First-principles data

one Ti adatom at the A step of Pd(111), the step with a square microfacet | DFT (PBEsol) (remark: the same calculation in r2SCAN+rVV10 missed its lab check on metal adatoms; the adatom is metastable, as it's lower once it enters or rearranges the surface) | adsorption energy at the base of the step, with respect to an isolated atom (negative means binding) -7.967 eV
one Cr adatom at the A step of Ag(111), the step with a square microfacet | r2SCAN+rVV10 (remark: this method missed its lab check on metal adatoms) | adsorption energy at the base of the step, with respect to an isolated atom (negative means binding) -2.517 eV
Mg monomer at a B step, the kind with triangular microfacets, on Mg(0001) | DFT (PBEsol) (remark: the same calculation in r2SCAN+rVV10 missed its lab check on metal adatoms) | adsorption energy at the base of the step, with respect to an isolated atom (negative means binding) -1.467 eV
single Pt adatom at a triangular-microfacet step edge (B step) on the (0001) face of Zr | r2SCAN+rVV10 (remark: this method missed its lab check on metal adatoms; the slab's magnetism may be an artefact) | adsorption energy at the base of the step, with respect to an isolated atom (negative means binding) -8.019 eV
single Zr adatom at a triangular-microfacet step edge (B step) on the (111) face of Al | DFT (PBEsol) (remark: the same calculation in r2SCAN+rVV10 missed its lab check on metal adatoms; a lower site may have been missed; the adatom is metastable, as it's lower once it enters or rearranges the surface) | adsorption energy at the base of the step, with respect to an isolated atom (negative means binding) -5.997 eV
single Co adatom at a triangular-microfacet step edge (B step) on the (111) face of Au | RPBE (remark: the same calculation in r2SCAN+rVV10 missed its lab check on metal adatoms) | adsorption energy at the base of the step, with respect to an isolated atom (negative means binding) -2.921 eV
one Nb adatom at the A step of Ir(111), the step with a square microfacet | r2SCAN+rVV10 (remark: this method missed its lab check on metal adatoms) | adsorption energy at the base of the step, with respect to an isolated atom (negative means binding) -8.705 eV
a single Ni adatom at an A step (with a square microfacet) of Hf(0001) | r2SCAN+rVV10 (remark: this method missed its lab check on metal adatoms; the program warned about an electronic state; the slab's magnetism may be an artefact) | adsorption energy at the base of the step, with respect to an isolated atom (negative means binding) -5.610 eV